First-principles data

| Compound | Case | Method | Result |
|---|---|---|---|
| α-cristobalite SiO2(101) with a single-silanol density of 4.9 nm⁻² | reaction Si-O-H* + GaMe3 → Si-O-GaMe2* + CH4 (next cycle's ligand exchange; following O-H* + SiCl4 → O-SiCl3* + HCl and then O-SiCl3* + H2O → O-SiCl2(OH)* + HCl and then O-SiCl2(OH)* + H2O → O-SiCl(OH)2* + HCl and then O-SiCl(OH)2* + H2O → O-Si(OH)3* + HCl; the grafted Si is bonded to one O of the surface), 1.63 nm² cell | r2SCAN+rVV10 | ΔZPE (adsorbed reactants → transition state) -0.12 eV; ZPE correction to the TS energy (relative to separated reactants) -0.05 eV; ZPE correction to the pre-reaction adsorption energy 0.06 eV; vibrational zero-point energy of the separated products relative to the separated reactants 0.04 eV |
| β-Si3N4(0001) with 6.0 NH2 and 6.0 NH per nm² | etch step (*N)2(*NH)SiCl + Cl2(g) → (*N)(*NH)SiCl2 + *NCl (Cl2 breaking the Si-N back bond (to *N)), 1.50 nm² cell | r2SCAN+rVV10 | ZPE correction to E_a (adsorbed state → TS) -0.04 eV; zero-point energy correction to the TS energy with respect to the isolated reactants -0.01 eV; zero-point energy correction to the adsorption energy prior to reaction 0.03 eV; zero-point energy difference, product minus isolated reactants -0.01 eV |